{"formula": "a-Al₂O₃ slab with 7.2 surface OH per nm²", "case": "reaction Mo(PhEt)2 → Mo(PhEt)* + PhEt (Mo(PhEt)2 = bis(ethylbenzene)molybdenum), supercell area 2.22 nm², p_gas = 10 Pa", "xc": "transition-state theory on rev-vdW-DF2//r2SCAN+rVV10", "remark": "this method missed its lab check on sticking probabilities; a lower path may exist; one patch of a glass that a learned potential made; other bonds change too; the saddle may be that of another motion; the slab has a lower form; with estimated vibrations", "log10 of net reaction events per site per second at 150 °C, disregarding competing reactions": -18.1, "log10 of net reaction events per site per second at 250 °C, disregarding competing reactions": -15.1, "log10 of net reaction events per site per second at 350 °C, disregarding competing reactions": -13.0, "log10 of net reaction events per site per second at 450 °C, disregarding competing reactions": -11.5}
{"formula": "clean (0001) surface of ruthenium", "case": "reaction RuCpEt(CO)2 → Ru(C5H5)Et(CO)* + CO* (RuCpEt(CO)2 = dicarbonyl(cyclopentadienyl)(ethyl)ruthenium) at a full inhibitor layer of acetic acid (bound by AcOH → C2H3O2* + ½ H2; 7.6 per nm²), supercell area 1.57 nm², p_gas = 10 Pa", "xc": "transition-state theory on r2SCAN+rVV10", "remark": "not checked against measurements; a surface atom is drawn up, over an unknown barrier; from a constrained structure, not a true saddle; the final products' energy is unknown; the top may be a constrained point on the way into the layer; with estimated vibrations", "log10 of net reaction events per site per second at 150 °C, disregarding competing reactions": -59.6, "log10 of net reaction events per site per second at 250 °C, disregarding competing reactions": -48.8, "log10 of net reaction events per site per second at 350 °C, disregarding competing reactions": -41.4}
{"formula": "clean (111) surface of copper", "case": "reaction Hf(NMe2)4 → C8H23HfN4* + H* (by C-H scission; Hf(NMe2)4 = tetrakis(dimethylamido)hafnium) at a full inhibitor layer of ethanol (bound by EtOH → C2H5O* + ½ H2; 4.7 per nm²), supercell area 1.48 nm², p_gas = 10 Pa", "xc": "transition-state theory on r2SCAN+rVV10", "remark": "not checked against measurements; a product has no bond to the surface, and might desorb; assumes that the H is carried off; no saddle was found; the inhibitors move aside, over an unknown barrier; the products lie above the transition state; with estimated vibrations", "log10 of net reaction events per site per second at 150 °C, disregarding competing reactions": -14.1, "log10 of net reaction events per site per second at 250 °C, disregarding competing reactions": -12.4, "log10 of net reaction events per site per second at 350 °C, disregarding competing reactions": -11.2}
{"formula": "a-HfO₂ slab with 6.7 surface OH per nm²", "case": "reaction O-H* + HfCp2Cl2 → O-Hf(C5H5)2Cl* + HCl (HfCp2Cl2 = dichlorobis(cyclopentadienyl)hafnium) at a full inhibitor layer of butanethiol (bound by BuSH + OH* → C4H9S* + H2O; 3.3 per nm²), supercell area 1.19 nm², p_gas = 10 Pa", "xc": "transition-state theory on optB88-vdW//r2SCAN+rVV10", "remark": "not checked against measurements; a surface atom is drawn up, over an unknown barrier; from a constrained structure, not a true saddle; one patch of a glass that a learned potential made; the products lie above the transition state; the top may be a constrained point on the way into the layer; with estimated vibrations", "log10 of net reaction events per site per second at 150 °C, disregarding competing reactions": -11.1, "log10 of net reaction events per site per second at 250 °C, disregarding competing reactions": -9.5, "log10 of net reaction events per site per second at 350 °C, disregarding competing reactions": -8.3}
{"formula": "amorphous SiO2 with 4.1 OH per nm²", "case": "reaction O-H* + SiMe3Cl → O-SiMe3* + HCl (SiMe3Cl = chlorotrimethylsilane), 1.45 nm² cell, gas at 10 Pa", "xc": "transition-state theory on r2SCAN+rVV10", "remark": "this method missed its lab check on sticking probabilities; one patch of a glass that a learned potential made; the slab has a lower form", "log10 of net reaction events per site per second at 150 °C, disregarding competing reactions": -7.8, "log10 of net reaction events per site per second at 250 °C, disregarding competing reactions": -6.5, "log10 of net reaction events per site per second at 350 °C, disregarding competing reactions": -5.6, "log10 of net reaction events per site per second at 450 °C, disregarding competing reactions": -4.9}
{"formula": "clean (110) surface of tungsten", "case": "reaction Mo(MeCp)(CO)2(NO) → O* + C8H7MoNO2* (Mo(MeCp)(CO)2(NO) = dicarbonyl(methylcyclopentadienyl)(nitrosyl)molybdenum), supercell area 1.13 nm², p_gas = 10 Pa", "xc": "transition-state theory on r2SCAN+rVV10", "remark": "this method missed its lab check on sticking probabilities; an upper limit; no saddle was found; the adsorbed molecule has a nearly broken bond", "log10 of net reaction events per site per second at 150 °C, disregarding competing reactions": 4.2, "log10 of net reaction events per site per second at 250 °C, disregarding competing reactions": 4.2, "log10 of net reaction events per site per second at 350 °C, disregarding competing reactions": 4.1, "log10 of net reaction events per site per second at 450 °C, disregarding competing reactions": 4.1}
{"formula": "non-crystalline Si₃N₄ with 4.3 surface NH₂ and 4.3 surface NH per square nanometer", "case": "reaction [C5HF6O2]* + HfCp(NMe2)3 → NMe2* + [C5HF6O2]Hf(C5H5)(NMe2)2 (HfCp(NMe2)3 = (cyclopentadienyl)tris(dimethylamido)hafnium) at a full inhibitor layer of hexafluoroacetylacetone (enol) (bound by Hhfac + NH2* → C5HO2F6* + NH3; 1.7 per nm²), supercell area 1.16 nm², p_gas = 10 Pa", "xc": "transition-state theory on rev-vdW-DF2//r2SCAN+rVV10", "remark": "not checked against measurements; a higher saddle may lie on the way; its edge-sharing tetrahedra may be unusually reactive; one patch of a glass that a learned potential made; the slab has a lower form; with estimated vibrations", "log10 of net reaction events per site per second at 150 °C, disregarding competing reactions": -34.1, "log10 of net reaction events per site per second at 250 °C, disregarding competing reactions": -28.4, "log10 of net reaction events per site per second at 350 °C, disregarding competing reactions": -24.5}
{"formula": "clean TiN(100) surface", "case": "reaction Ru(EtCp)(dmpd) → Ru(dmpd)* + EtCp* (Ru(EtCp)(dmpd) = (2,4-dimethylpentadienyl)(ethylcyclopentadienyl)ruthenium), supercell area 1.16 nm², p_gas = 10 Pa", "xc": "transition-state theory on optB88-vdW//r2SCAN+rVV10", "remark": "r2SCAN+rVV10 missed its lab check on sticking probabilities; a higher saddle may lie on the way; a lower path may exist; crowded by its periodic images; the product can fall back, so it assumes a further step that takes 1 s; with estimated vibrations", "log10 of net reaction events per site per second at 150 °C, disregarding competing reactions": -3.4, "log10 of net reaction events per site per second at 250 °C, disregarding competing reactions": -5.2, "log10 of net reaction events per site per second at 350 °C, disregarding competing reactions": -6.5, "log10 of net reaction events per site per second at 450 °C, disregarding competing reactions": -7.5}